monoclinic In2GeSiO7 in Cm, monoclinic, biaxially strained by -1.5% in the (100) plane by MACE-MPA-0 (machine-learned potential) -> softest optical mode frequency at q = 0 (negative if unstable) 93.77 cm^-1
w-AlN, biaxially strained by -1% in the (0001) plane by MACE-MPA-0 (machine-learned potential) -> softest optical mode frequency at q = 0 (negative if unstable) 221.0 cm^-1
rhombohedral ordered ZnIn0.5Ga1.5O4 in R-3m, rhombohedral by MACE-MPA-0 (machine-learned potential) -> softest optical mode frequency at q = 0 (negative if unstable) 98.59 cm^-1
SnTe, sheet by SevenNet-0 (machine-learned potential) (remark: doubtful) -> softest optical mode frequency at q = 0 (negative if unstable) 25.08 cm^-1